First-principles data

compound	case	functional	remark	log10 of the upper-bound first-order rate constant (s⁻¹) in the high-pressure limit at 200 °C	log10 of the upper-bound first-order rate constant (s⁻¹) in the high-pressure limit at 300 °C	log10 of the upper-bound first-order rate constant (s⁻¹) in the high-pressure limit at 400 °C
gas-phase reaction NiCl2(NH3) → NiCl2 + NH3	-	a collision-limit estimate on CCSD(T)//PBE0-D3(BJ)	not checked against measurements; the program warned about an electronic state	1.6	4.1	5.9
gas-phase reaction HfF4(NCMe) → HfF4 + MeCN	NCMe: acetonitrile	a collision-limit estimate on PBE0-D3(BJ)	not checked against measurements	8.9	10.3	11.3
gas-phase reaction PMe2(CF3) → PMe2 + CF3	-	a collision-limit estimate on PBE0-D3(BJ)	not checked against measurements	-13.6	-7.9	-3.9
the gas-phase reaction AsEt → As + Et	-	a collision-limit estimate on PBE0-D3(BJ)	not checked against measurements	-7.8	-3.6	-0.6